Sb substituting for Si (next to 5 Pd and 4 Pt) in Pt2Pd4Si3 (Amm2) (16.7% Sb) was studied in optB88-vdW, where its density of states within about 0.4 eV of the Fermi level equals 0.237 states/eV per atom.

Within DFT (r2SCAN), a neutral Ti vacancy (site 1 of 2) in NbTi3O8 (Cmmm) (24-atom cell) is found to have a density of states within about 0.4 eV of the Fermi level of 0.461 states/eV per atom.

Within TPSS, a C_N center (next to 6 W) in N₃TaW₂ (Amm2) (under -1.5% of biaxial strain in the (100) plane ({0001} on the underlying hexagonal axes), 16.7% C) is found to have a density of states within about 0.4 eV of the Fermi level of 0.340 states/eV per atom.

Within DFT (LDA), Co₃Nb₂Ru₃ (P4̄m2) is found to have a density of states within about 0.4 eV of the Fermi level of 1.088 states/eV per atom.

A W_Mo center in MoSi₄Ti (F222) (1 in 6) was studied in rev-vdW-DF2, where its density of states within about 0.4 eV of the Fermi level equals 0.361 states/eV per atom.

An Al_Ta⁰ center in ordered Ta₀.₅Nb₀.₅Al₃ (P4/mmm) (32-atom cell) was studied in DFT (PBE), where its density of states within about 0.4 eV of the Fermi level equals 0.280 states/eV per atom.

Within r²SCAN+rVV10, a v_Au⁰ center in AuP₂Tl (R3m) (28-atom cell) is found to have a density of states within about 0.4 eV of the Fermi level of 0.428 states/eV per atom.

A Ga_Ge center in Cr3Si-type GeV₃ (1 in 8) was studied in r²SCAN+D3(BJ)-ATM, where its density of states within about 0.4 eV of the Fermi level equals 1.214 states/eV per atom.

WNbS2Se2 (P3m1) was studied in DFT (LDA), where its density of states within about 0.4 eV of the Fermi level equals 0.378 states/eV per atom.

Al₄TiW (Amm2) was studied in DFT (PBE), where its density of states within about 0.4 eV of the Fermi level equals 0.578 states/eV per atom.

ordered Ge₀.₅SiSn₀.₅C (I4̄m2) was studied in rSCAN, where its density of states within about 0.4 eV of the Fermi level equals 0.088 states/eV per atom.

A (010)-oriented surface of 1T'-TaTe₂ (C2/m) (3.6 Å film) was studied in DFT (PBEsol) (remark: doubtful), where its density of states within about 0.4 eV of the Fermi level equals 0.696 states/eV per atom.